Calculations on an ordered monolayer of the phosphonic acid C6H6F9O3P (R-PO(OH)2 → RPO3H* + ½ H2, R = 1H,1H,2H,2H-perfluorohexyl) on bare Cu(100) (3.16 molecules per nm², 1 per cell) with optB88-vdW on rev-vdW-DF2 geometries (remark: not checked against measurements) yield an energy of reaction per attached molecule starting from the unfunctionalised substrate and the gas (negative if downhill) of -2.24 eV.
With rev-vdW-DF2, we obtain for an ordered monolayer of the carboxylic acid C3H6O2 (R-COOH → RCOO* + H*, R = ethyl, H* on a surface anion) on uncoated rutile-phase SnO2(110) (3.11 molecules per square nanometre, with 2 in the computational cell) (remark: not checked against measurements; sensitive to the slab's thickness) an energy of reaction per attached molecule starting from the unfunctionalised substrate and the gas (negative if downhill) of -2.43 eV and a monolayer formation energy per unit area from the uncoated surface and the gas (negative if favourable) of -7.5 eV/nm².
With rev-vdW-DF2, we obtain for an ordered monolayer of the phosphonic acid C12H11O3P (R-PO(OH)2 → RPO3H* + ½ H2, R = biphenyl-4-yl) on bare (111)-oriented nickel surface (4.81 molecules per square nanometre, with 2 in the computational cell) (remark: not checked against measurements) an energy of reaction per attached molecule starting from the unfunctionalised substrate and the gas (negative if downhill) of -2.05 eV, a monolayer formation energy per unit area from the uncoated surface and the gas (negative if favourable) of -9.8 eV/nm² and a substrate workfunction (WF) before SAM deposition of 5.36 eV.
With rev-vdW-DF2, we obtain for an ordered monolayer of the carboxylic acid C12H25NO2 (R-COOH → RCOO* + H*, R = 11-aminoundecyl, H* on a surface anion) on bare GaN(10-10) (3.04 molecules per nm², 1 per cell) (remark: not checked against measurements) an energy of reaction per attached molecule starting from the unfunctionalised substrate and the gas (negative if downhill) of -4.30 eV and a monolayer formation energy per unit area from the uncoated surface and the gas (negative if favourable) of -13.1 eV/nm².
With optB88-vdW on rev-vdW-DF2 geometries, we obtain for an ordered monolayer of the phosphonic acid C4H11O3P (R-PO(OH)2 → RPO3H* + ½ H2, R = butyl) on bare (111)-oriented platinum surface (5 molecules per square nanometre, with 1 in the computational cell) (remark: not checked against measurements; includes a rearrangement of the surface) an energy of reaction per attached molecule starting from the unfunctionalised substrate and the gas (negative if downhill) of -1.33 eV.
With rev-vdW-DF2, we obtain for an ordered monolayer of the alcohol C12H26O (R-OH → RO* + ½ H2, R = dodecyl) on clean NiAl(110) surface (4.33 molecules per square nanometre, with 1 in the computational cell) (remark: not checked against measurements) an energy of reaction per attached molecule starting from the unfunctionalised substrate and the gas (negative if downhill) of -1.91 eV, a monolayer formation energy per unit area from the uncoated surface and the gas (negative if favourable) of -8.3 eV/nm² and a substrate workfunction (WF) before SAM deposition of 4.90 eV.
With optB88-vdW on rev-vdW-DF2 geometries, we obtain for an ordered monolayer of the phosphonic acid C4H11O3P (R-PO(OH)2 → RPO3H* + ½ H2, R = butyl) on bare (0001)-oriented rhenium surface (3.81 molecules per square nanometre, with 1 in the computational cell) (remark: not checked against measurements) an energy of reaction per attached molecule starting from the unfunctionalised substrate and the gas (negative if downhill) of -2.67 eV.
Calculations on an ordered monolayer of the thiol C6HF5S (R-SH → RS* + ½ H2, R = pentafluorophenyl) on bare (111)-oriented aluminum surface (4.15 molecules per square nanometre, with 2 in the computational cell) with BEEF-vdW on rev-vdW-DF2 geometries (remark: not checked against measurements; a thicker slab binds a little more weakly) yield an energy of reaction per attached molecule starting from the unfunctionalised substrate and the gas (negative if downhill) of -1.15 eV.
Calculations on an ordered monolayer of the phosphonic acid C7H9O3P (R-PO(OH)2 → RPO3H* + ½ H2, R = benzyl) on bare (110)-oriented molybdenum surface (4.77 molecules per square nanometre, with 2 in the computational cell) with optB88-vdW on rev-vdW-DF2 geometries (remark: not checked against measurements) yield an energy of reaction per attached molecule starting from the unfunctionalised substrate and the gas (negative if downhill) of -3.26 eV.
Calculations on an ordered monolayer of the phosphonic acid C7H9O3P (R-PO(OH)2 → RPO3H* + ½ H2, R = benzyl) on bare (110)-oriented tantalum surface (5.21 molecules per square nanometre, with 2 in the computational cell) with optB88-vdW on rev-vdW-DF2 geometries (remark: not checked against measurements) yield an energy of reaction per attached molecule starting from the unfunctionalised substrate and the gas (negative if downhill) of -3.14 eV.
With optB88-vdW on rev-vdW-DF2 geometries, we obtain for an ordered monolayer of the amine C4H11N (R-NH2 → RNH2*, R = butyl) on clean AlN(10-10) surface (3.24 molecules per square nanometre, with 1 in the computational cell) (remark: not checked against measurements; protons moved, so the layer isn't quite the equation's product) an energy of reaction per attached molecule starting from the unfunctionalised substrate and the gas (negative if downhill) of -2.96 eV.
With r2SCAN+rVV10 on rev-vdW-DF2 geometries, we obtain for an ordered monolayer of the amine C12H27N (R-NH2 → RNH2*, R = dodecyl) on bare monoclinic ZrO2(001) (3.73 molecules per nm², 1 per cell) (remark: not checked against measurements; the surface may rebuild to a lower form) an energy of reaction per attached molecule starting from the unfunctionalised substrate and the gas (negative if downhill) of -2.50 eV.